First-principles data

## amorphous indium zinc oxide with an atomic In:Zn ratio of 5:1, In atom (bonded to 5 O; to 4 O without the defect; 3.11 Å from the defect) at an O vacancy (charge +2; the missing O was bonded to 3 In and 1 Zn; nearest metals Zn at 2.1 Å, In at 2.4 Å, In at 2.5 Å, In at 2.6 Å and In at 3.1 Å)
LAK on r2SCAN geometries results
remark: such values missed their lab check, which had only other elements; a learned potential made the glass
indium-115 quadrupolar coupling C_Q: 250 MHz

## amorphous phase of In-Ga-Zn-O with 2:1:3 cation stoichiometry, In atom (bonded to 5 O; to 6 O without the defect; 2.60 Å from the defect) at an O vacancy with one H 2.6 Å away (charge -1; as H on metal; the missing O was bonded to 3 In and 1 Zn; the metals nearest to the vacant site are In at 1.8 Å, Zn at 2.3 Å, In at 2.3 Å, In at 2.6 Å and Zn at 2.8 Å)
LAK on r2SCAN geometries results
remark: such values missed their lab check, which had only other elements; a learned potential made the glass; it may ionize in a larger cell; metals trap two of the electrons, and in HSE06 such forms are almost never as stable as charge +1
indium-115 quadrupolar coupling C_Q: 232 MHz

## amorphous indium zinc oxide with an atomic In:Zn ratio of 2:1, In atom (neighbours O at 2.05, 2.07, 2.09, 2.18 and 2.24 Å; nearest metal Zn at 2.90 Å; 2.28 Å from the defect) at an O vacancy (charge +2; the missing O was bonded to 4 In; nearest metals In at 2.1 Å, In at 2.3 Å, In at 2.5 Å, In at 2.6 Å and In at 3.3 Å)
LAK on r2SCAN geometries results
remark: such values missed their lab check, which had only other elements; a learned potential made the glass
indium-115 quadrupolar coupling C_Q: -218 MHz
quadrupolar asymmetry: 0.12

## amorphous indium gallium oxide with an atomic In:Ga ratio of 2:1, In atom (bonded to 5 O at 2.03 to 2.22 Å), non-defective cell, melt-quench realization 6
HSE06 on r2SCAN geometries results
remark: such values missed their lab check, which had only other elements; a learned potential made the glass
indium-115 quadrupolar coupling C_Q: -215 MHz

## amorphous phase of In-Ga-Zn-O with 2:3:1 cation stoichiometry, In atom (bonded to 5 O; 2.50 Å from the defect) at an O vacancy with one H 6.0 Å away (charge -1; as H on metal; the missing O was bonded to 1 In and 2 Ga; the metals nearest to the vacant site are In at 2.0 Å, Zn at 2.3 Å, Ga at 2.5 Å, Ga at 3.0 Å and In at 3.1 Å)
DFT-r2SCAN results
remark: such values missed their lab check, which had only other elements; a learned potential made the glass; it may ionize in a larger cell; metals trap two of the electrons, and in HSE06 such forms are almost never as stable as charge +1
indium-115 quadrupolar coupling C_Q: 142 MHz
quadrupolar asymmetry: 0.89